Calculated properties

MnCu3Zn4 (space group P4/mmm), +0.75% biaxial strain in the (100) plane
functional: r2SCAN
magnetic moment: 0.47 μB per atom

orthorhombic La$_{3}$Fe$_{2}$Sn$_{7}$ (space group Cmmm, #65)
functional: WC
magnetic moment: 0.21 μB per atom

tetragonal Cs$_{2}$FeBrF$_{6}$ (space group I4/mmm, #139), under uniaxial strain of +2.4% in the [110] direction, other dimensions fixed
functional: HSE06
magnetic moment: 0.50 μB per atom

orthorhombic Co$_{6}$PdCu (space group Pmm2, #25)
functional: PBEsol
magnetic moment: 1.25 μB per atom

orthorhombic TiAlS$_{3}$ (space group Pnma, #62)
functional: SOGGA
magnetic moment: 0.20 μB per atom

tetragonal Ni$_{3}$Cu (space group I4/mmm, #139)
functional: HSE06
remark: doubtful: the run may have ended in a false, metastable or unconverged electronic or spin state
magnetic moment: 0.53 μB per atom

cubic MoCo$_{2}$Al (space group Fm$\bar{3}$m, #225)
functional: TM
magnetic moment: 0.73 μB per atom

UPdAs2 (space group P4/nmm)
functional: r2SCAN
magnetic moment: 0.00 μB per atom

Fe6CoPt2Ni (space group P4mm), at 2.5 GPa
functional: PBEsol
magnetic moment: 1.91 μB per atom

rhombohedral ordered MnClBr$_{0.5}$I$_{0.5}$ (space group R3m, #160), under uniaxial strain of +1% in the [0001] direction, other dimensions fixed
functional: r2SCAN+rVV10
magnetic moment: 1.67 μB per atom

tetragonal Fe$_{7}$Ga (space group I4/mmm, #139)
functional: PBEsol
magnetic moment: 1.93 μB per atom

antifluorite potassium hexachlororhenate, uniaxially strained by -1.5% along [001]
functional: PBEsol
remark: not the ground state
magnetic moment: 0.33 μB per atom

FeRh (space group Pmma)
functional: PBEsol+SOC
remark: not the ground state
magnetic moment: 1.02 μB per atom
experimental value: FeRh (CsCl-type, Pm-3m): saturation moment per atom 1.85 μB (polycrystal, 52.0 at.% Rh; high-temperature ferromagnetic phase, extrapolated to 0 K, magnetization)

Fe4STe3 (space group P4mm), +1.5% biaxial strain in the (001) plane
functional: LDA
magnetic moment: 0.57 μB per atom

orthorhombic Ca$_{4}$Mn$_{3}$Zn (space group Pmm2, #25)
functional: AM05
magnetic moment: 1.29 μB per atom

tetragonal CoNi$_{2}$In (space group I$\bar{4}$m2, #119)
functional: r2SCAN+rVV10
magnetic moment: 0.63 μB per atom

tetragonal RuPd$_{8}$ (space group I4/mmm, #139)
functional: r2SCAN+D3(BJ)-ATM
magnetic moment: 0.65 μB per atom

tetragonal ScFe$_{2}$Ga$_{4}$ (space group I4/mmm, #139)
functional: MS1
magnetic moment: 0.54 μB per atom

CoNi3Ge2 (space group P3m1), on the lattice of PtNi3Ge2
functional: PBEsol
magnetic moment: 0.04 μB per atom

tetragonal Cs$_{2}$MnF$_{4}$ (cesium tetrafluoromanganate(II)) (space group I4/mmm, #139)
functional: WC
magnetic moment: 0.71 μB per atom

rhombohedral FeCoPt$_{5}$ (space group R3m, #160), under uniaxial strain of +1.5% in the [0001] direction, other dimensions fixed
functional: r2SCAN
magnetic moment: 0.96 μB per atom

monoclinic CrBi$_{4}$Te$_{7}$ (space group C2/m, #12), (010) plane strained biaxially by +1.6%
functional: HSE06
magnetic moment: 0.33 μB per atom

AlB2-type plutonium diboride (space group P6/mmm, #191), uniaxially strained by +1% along [0001]
functional: HSE06
remark: not the ground state
magnetic moment: 1.55 μB per atom

tetragonal NpMn$_{2}$Si$_{2}$ (space group I4/mmm, #139)
functional: optB86b-vdW+SOC
magnetic moment: 1.24 μB per atom

orthorhombic VFeIrNi (space group Pmmm, #47), (001) biaxial strain, ε$_{∥}$ = +1%, ε$_{⊥}$ = 0
functional: PBEsol
remark: doubtful
magnetic moment: 0.41 μB per atom

monoclinic Pt$_{10}$NiPd (space group P2/m, #10)
functional: PBEsol+SOC
magnetic moment: 0.06 μB per atom

monoclinic LiVBr$_{4}$ (space group P2/m, #10), parallel (FM) spin order
functional: LDA
magnetic moment: 0.33 μB per atom

cubic BaVSe$_{3}$ (space group Pm$\bar{3}$m, #221)
functional: LDA
magnetic moment: 0.10 μB per atom

orthorhombic Cu$_{2}$FeGeSe$_{4}$ (space group Pmn2$_{1}$, #31)
functional: r2SCAN
remark: not the ground state
magnetic moment: 0.50 μB per atom

hexagonal Ni$_{2}$Mo$_{3}$O$_{8}$ (space group P6$_{3}$mc, #186), (0001) plane strained biaxially by +2%
functional: MS-PBEl
remark: doubtful: a label or description may not fit the structure that was computed
magnetic moment: 0.31 μB per atom

CoGeO2 (space group Cm)
functional: rev-vdW-DF2
remark: not the ground state
magnetic moment: 0.00 μB per atom

tetragonal FeGe$_{2}$ (iron digermanide) (space group P4/mmm, #123), alternating spin-up and spin-down (001) planes
functional: HSE06
magnetic moment: 0.00 μB per atom